ReSbBr [P-6m2] was studied in optB88-vdW, where its total magnetic moment per atom equals 0.16 Bohr magnetons per atom.